DFT results

1. Si (silicon), Sn(Si)–H(i) center, net spin 0 μB at charge +1 and 1 μB at charge 0, in a metastable form at charge 0: HSE06 hybrid DFT (remark: one charge is never the lowest (negative U); such energies were too low in their lab check) vertical electron photoionization energy of the defect in charge state 0 0.17 eV, vertical photoluminescence energy for hole capture at charge 0 0.97 eV, vertical photoionization energy for hole emission from charge state +1 1.11 eV
2. In-Ga-O in the amorphous phase (In:Ga at. ratio 3:1), O atom (bonded to 4 In; 3.04 Å from the defect) at an O vacancy holding one H (charge -1; as H on metal; the missing O was bonded to 4 In; nearest metals Ga at 1.6 Å, In at 2.2 Å, In at 2.3 Å, In at 2.6 Å and In at 3.7 Å): HSE06 on r2SCAN geometries (remark: such values missed their lab check; a learned potential made the glass; it may ionize in a larger cell; metals trap two of the electrons, and in HSE06 such forms are almost never as stable as charge +1) electric quadrupole coupling constant C_Q of the O-17 nucleus 1.66 MHz
3. aqueous-phase Si(OH)3-OGa(OH)2(H2O), before any attack on the bond shown by the dash: ωB97M-V/SMD//B3LYP-D4 WBI(Si–O_leaving) 0.82, IAO charge on the central Si atom 1.95 e, IAO-derived partial atomic charge on the O being displaced -1.03 e, highest occupied MO energy -11.000 eV, E(LUMO) (may correspond to a diffuse state) 0.360 eV
4. oxygen vacancy in an O-rich W(110)/a-Al2O3/W(110) stack (6.2 additional O per nm²), 1.3 Å from the electrode's outer plane at interface 1, at a site bonded to 1 Al + 3 W, 8.8×10¹³ per cm²: DFT (PBEsol) (remark: one site in one model) defect-to-electrode electron transfer (Bader charge analysis) 1.08